Crystal; Space group; System; lab value; Method; Result
Hf2VS6; C2/m; biaxial ε_∥ = +1.2%, (010) plane; -; PBE+D3(BJ); cell volume per atom 20 Å³/atom
SnWO5; Pmc21; +1.6% (100) biaxial strain, out-of-plane dimension fixed; -; PBE; "strain energy -0.107 meV/atom; direction-averaged in-plane stress σ_ip (positive for tension) 0.247 GPa"
LiFeP; P4/nmm; uniaxially strained by +1.5% along [001]; -; rSCAN; DOS within ~0.2 eV of E_F 0.488 states/eV per atom
Re3Ir; I4/mmm; +2% (001) biaxial strain, out-of-plane dimension fixed; -; r2SCAN; "DOS within ~0.2 eV of E_F 0.758 states/eV per atom; mean magnitude of the group velocity on the Fermi surface 5.583 10⁵ m/s; strain energy 31.40 meV/atom; direction-averaged in-plane stress σ_ip (positive for tension) 16.31 GPa"
B1 NaI; -; -; static permittivity 7.28 (298 K); PBE+D3(BJ); ε_s 7
Ga2AlPAs2; P3m1; biaxial ε_∥ = +1.5%, (11-20) plane; -; r2SCAN; "hole effective mass (harmonic mean over directions) 0.174 mₑ; strain energy 5.213 meV/atom; direction-averaged in-plane stress σ_ip (positive for tension) 2.489 GPa"
ZnSiN2; P-6m2; -; -; r2SCAN+rVV10; DOS within ~0.2 eV of E_F 0.371 states/eV per atom
HfSiC2; P63mc; +1.5% biaxial strain in the (0001) plane; -; PBE; "strain energy 5.815 meV/atom; direction-averaged in-plane stress σ_ip (positive for tension) 4.589 GPa"
Cs4PF; Pmn21; -; -; PBEsol; "a-axis lattice constant 5.677 Å; lattice parameter b 8.675 Å; c-axis length 10.70 Å; calculated density 3.664 g/cm³; average nearest-neighbor distance 3.013 Å; smallest first-neighbour distance of phosphorus 3.445 Å"
CaAgOF; P4/nmm; -; -; PBE; cell volume per atom 14 Å³/atom
LaAl3C3; P63/mmc; biaxial ε_∥ = +2.4%, (0001) plane; -; PBEsol; "DOS within ~0.4 eV of E_F 0.158 states/eV per atom; strain energy 14.95 meV/atom; direction-averaged in-plane stress σ_ip (positive for tension) 7.248 GPa"
Sr2TiPbO6; Amm2; -; -; MS2; CBM effective mass 0.42 mₑ
InAl3P4; R3m; -; -; PBE; formation energy -0.5 eV/atom
β-Ge3N4; P63/m; uniaxially strained by +1.6% along [0001]; -; r2SCAN; "strain energy 3.796 meV/atom; uniaxial stress (+ tensile, − compressive) 6.085 GPa"
LaBiAl2O6; Imm2; -; -; PBEsol; cell volume per atom 11 Å³/atom
cubic CsHgCl3; -; uniaxially strained by +0.75% along [110]; -; r2SCAN; calculated E_g 0.0 eV